Mo$_{5}$V in Cmmm, no. 65 by DFT-r2SCAN → resistivity at 300 K 5.6 μΩ cm
Ir3Cu in R-3m, on the lattice of Ir3Pt by DFT-r2SCAN → density of states within about 0.2 eV of the Fermi level 0.843 states/eV per atom, mean Fermi velocity 5.360 10⁵ m/s
Cu$_{2}$SrO$_{4}$ in I4$_{1}$/a, no. 88 by DFT-HSE06 → mean electron effective mass 3.24 electron masses
AuLaS$_{2}$ in P2$_{1}$/m, no. 11, +3.6% [100] uniaxial strain by HSEsol → calculated smallest direct gap 2.252 eV